Calculations on 3R-MoSSe (-1% (0001) biaxial strain) with PBE yield an electron effective mass of 0.53 m₀.
Calculations on cubic perovskite sodium metatantalate (+2% (001) biaxial strain) with LDA (remark: doubtful) yield an electron effective mass of 0.39 m₀.
Calculations on CSi9 in #82 with r2SCAN yield an electron effective mass of 0.27 m₀.
With r2SCAN+D3(BJ), we obtain for KAg2PS4 in #121 (pressure: 4 GPa) an electron effective mass of 0.89 m₀.
Calculations on lead(II) tellurite in #11 with BLYP yield an electron effective mass of 2.05 m₀.
Calculations on Cu2Al2S3Se in #5 with PBEsol yield an electron effective mass of 0.19 m₀.
With r2SCAN, we obtain for GaAlPSb in #160 an electron effective mass of 0.31 m₀.
With PBEsol, we obtain for In2Ga2AlN5 in #44 (-1% (001) biaxial strain) an electron effective mass of 0.12 m₀.
With GFN1-xTB (tight binding), we obtain for a 2D sheet of MoWS4 (uniaxially strained in-plane by +4.5%, normal to a shortest lattice vector, remaining dimensions unchanged) an electron effective mass of 0.45 m₀.
Calculations on Cs2MoNaF6 in #225 with PBE (remark: doubtful) yield an electron effective mass of 7.57 m₀.
With revPBE, we obtain for Sc3In2N5 in #139 an electron effective mass of 0.31 m₀.
With PBE, we obtain for Pb2STe in #6 an electron effective mass of 0.71 m₀.
With PBE, we obtain for Sc2InGaAl2N6 in P1 (remark: doubtful) an electron effective mass of 0.70 m₀.
Calculations on Mg6SeTe5 in P3m1 with LDA yield an electron effective mass of 0.19 m₀.
Calculations on Nb2S5 in #55 with PBE yield an electron effective mass of 0.36 m₀.
When unstrained SiC (4H, P63mc) is measured, the electron mass is 0.4 m_e (per valley with 3 valleys, used for Richardson constant on (0001)). Calculations on 4H-carborundum (-3% (0001) biaxial strain) with GFN1-xTB (tight binding) yield an electron effective mass of 0.52 m₀.
Calculations on pre-perovskite lead(II) titanate (+0.75% (001) biaxial strain) with PBE yield an electron effective mass of 1.08 m₀.
Calculations on NaLiMn2O4 in #3 (ε = -3% along [001], all other strain components zero) with PBEsol (remark: doubtful: the k-points may have missed a band edge, or a crossing of bands) yield an electron effective mass of 1.78 m₀.
With r2SCAN+rVV10, we obtain for hexagonal caesium magnesium chloride (under uniaxial strain of +0.75% in the [0001] direction) an electron effective mass of 0.37 m₀.
Calculations on Li2TiWO6 in #146 with LDA+U (remark: doubtful) yield an electron effective mass of 1.37 m₀.
With PBE, we obtain for Ba2SrSn3O9 in #65 an electron effective mass of 0.15 m₀.
Experiment gives BaTiO3 (P4mm) an electron mass of 6.5 m_e (n-type). With GLLB-SC, we obtain for barium metatitanate in #38 (under uniaxial strain of +1.5% in the [100] direction) an electron effective mass of 1.03 m₀.
With PBE+D4, we obtain for KH3F4 in #167 an electron effective mass of 0.61 m₀.
With PBE, we obtain for HfWO5 in #31 (-2% (010) biaxial strain) an electron effective mass of 0.88 m₀.